First-principles data

[r2SCAN meta-GGA] amorphous InGaZnO4 (cooled at 270 K/ps), O atom (bonded to 3 In and 1 Zn; 3.14 Å from the defect) at an O vacancy with one H 3.0 Å away (charge -1; as H on metal; the missing O was bonded to 1 In, 1 Ga and 1 Zn; the metals nearest to the vacant site are Zn at 1.6 Å, In at 2.0 Å, Ga at 2.5 Å, Zn at 3.1 Å and Zn at 3.5 Å) (remark: such values missed their lab check; a learned potential made the glass; it may ionize in a larger cell; metals trap two of the electrons, and in HSE06 such forms are almost never as stable as charge +1; includes a lasting rearrangement of the glass): quadrupole coupling C_Q of ¹⁷O = 1.29 MHz, field-gradient asymmetry η = 0.18
[DD-RSH-CAM] YAG (yttrium aluminum garnet), Be at the Y position (BeY) (remark: this charge state isn't settled): distance from the Be atom to its nearest neighbour, O (charge -1) = 1.57 Å, displacement of the Be atom from the lattice site (charge -1) = 1.35 Å
[DD-r2SCAN] wurtzite ZnO [P63mc], Li on Zn's site next to Li on Zn's site, in its lowest form at each charge (remark: the pair may not be bound; not checked against measurements): relaxation volume (charge -2, Fermi level at the valence band top) = -6.1 Å³, relaxation volume (charge -2, Fermi level at the conduction band bottom) = -11.0 Å³, slope of the formation energy with tensile biaxial strain in the (001) plane (charge -2, Fermi level at the valence band top) = 66 meV/%, slope of the formation energy with tensile strain under uniaxial stress along [100] (charge -2, Fermi level at the valence band top, minimum over orientations) = 16 meV/%, slope of the formation energy with tensile strain under uniaxial stress along [100] (charge -2, Fermi level at the valence band top, maximum over orientations) = 19 meV/%
[binary-encounter-Bethe (BEB) theory on G0W0 levels//ωB97X-D3(BJ)] gaseous Mo(PhEt), name: (ethylbenzene)molybdenum (remark: not checked against measurements): peak total electron-impact ionization cross section = 30.9 Å², electron energy at the peak of the ionization cross section = 64 eV
[r2SCAN meta-GGA] amorphous Ga-Zn-O with Ga:Zn = 1:2, O atom (bonded to 1 Ga and 2 Zn; 1.72 Å from the defect) at interstitial H (charge -1; as a hydroxyl; nearest metals Ga at 2.4 Å, Ga at 2.5 Å, Zn at 2.8 Å, Ga at 2.8 Å and Zn at 3.3 Å) (remark: not checked against measurements; a learned potential made the glass; it may ionize in a larger cell; metals trap two of the electrons, and in HSE06 such forms are almost never as stable as charge +1; includes a lasting rearrangement of the glass; without the cell's charged background, about 0.2 eV higher per unit of positive charge; with the core hole its sign may differ): initial-state O 1s binding-energy shift (relative to its element's mean in the defect-free film) = 0.01 eV, initial-state O 1s binding-energy shift (relative to the same atom without the defect) = 0.45 eV
[HSE06 hybrid DFT] monoclinic hafnium dioxide [P21/c, No. 14], complex of C at the O position and Ca at the Hf position (CO–CaHf), charge -1, spin 1/2, on the O site with 3 Hf at a mean 2.08 Å, about C1 symmetry, nucleus: Hf with 7 O at 2.04 to 2.23 Å, 3.11 Å from the atom with the most spin (remark: the isotropic part lacks core polarization): principal ¹⁷⁷Hf hyperfine value (smallest in size) = 22.9 MHz, principal ¹⁷⁷Hf hyperfine value (middle in size) = 23.4 MHz, principal ¹⁷⁷Hf hyperfine value (largest in size) = 28.3 MHz
[HSE06 on r2SCAN geometries] amorphous In-Ga-O with In:Ga = 3:1, In atom (bonded to 5 O; 3.53 Å from the defect) at an O vacancy holding two H (charge 0; as two H on metals; the missing O was bonded to 4 In; nearest metals In at 2.2 Å, In at 2.2 Å, In at 2.2 Å, In at 2.4 Å and In at 3.7 Å) (remark: such values missed their lab check, which had only other elements; a learned potential made the glass): quadrupole coupling C_Q of ¹¹⁵In = 314 MHz
[HSE06 hybrid DFT] wurtzite GaN [P63mc], Mg on Ga's site next to Mn on Ga's site, charge -1, spin 2, about Cs symmetry, nucleus: Ga with 4 N at 1.92 to 1.95 Å, 3.21 Å from the atom with the most spin, mean of 2 alike: quadrupole coupling eQVzz/h of ⁶⁹Ga = -4.27 MHz, field-gradient asymmetry η = 0.35, net spin on the atom (in its Voronoi cell) = 0.011 electrons, net s spin on the atom (in its PAW sphere) = 0.003 electrons, net p spin on the atom (in its PAW sphere) = 0.005 electrons, net d spin on the atom (in its PAW sphere) = 0.003 electrons
[HSE06-D3(BJ)//r2SCAN+rVV10] hydroxylated α-cristobalite SiO2(101) with 4.9 single silanols per nm², reaction O-SiH2(NEt2)* + OH → O-SiH(NEt2)(OH)* + H (ligand's substitution by a radical; following O-H* + SiH2(NEt2)2 → O-SiH2(NEt2)* + HNEt2; the grafted Si is bonded to one O of the surface), lateral cell area of 1.63 nm² (remark: not checked against measurements; an electron probably moves on adsorption; the surface has already gained unpaired spins): adsorption energy before reaction (negative if bound) = -2.18 eV
[ωB97M-V//r2SCAN+rVV10] ZrO2(-111) (monoclinic, fluorinated surface, 18.0 F/nm²), reaction ZrI* + F* + HI(g) → ZrI2* + HF(g) at a top Zr atom (originally bonded to 6 F; already out on the surface, 6.4 Å from its lattice site), reconstructed surface, 1.33 nm² cell (remark: not checked against measurements; a state may be metastable; the surface has many rebuilt forms, and lower ones may exist; the surface is metastable, as it has a lower form): reaction energy of the ligand's uptake = 0.41 eV
[harmonic transition-state theory on RPBE//rev-vdW-DF2] reaction Ti(N(CH3)2)3(Cp)* → Ti(N(CH3)2)2(Cp)* + N(CH3)2* on Si-terminated C54-TiSi2(111) precovered with 13.2 H per nm², lateral cell area: 1.82 nm² (remark: the surface itself rearranges; the layer rearranges into a lower form than its reference; counts from the reactant's rearranged layer; the top may be too high, as its layer is in a higher form than the reactant's; the search may have missed a lower arrangement of the layer; may include a further rebuilding of the surface; may be too fast, as any rise to the separated fragments isn't counted; the reactant is unbound in this method, so this means little): log10 of the forward rate constant in s⁻¹ (200 °C) = -4.7, log10 of the forward rate constant in s⁻¹ (300 °C) = -1.9, log10 of the forward rate constant in s⁻¹ (400 °C) = 0.0
[ωB97M-V//ωB97X-D3(BJ)] gas-phase reaction Mo(N(CH3)2)4 + Si(OH)(NH2)3 → Mo(OSi(NH2)3)(N(CH3)2)3 + HN(CH3)2, second reactant: a molecular model of a silanol on nitride; surface modeled: silicon nitride (remark: not checked against measurements): activation enthalpy at 298 K (from separated reactants, singlet path) = -13.1 kJ/mol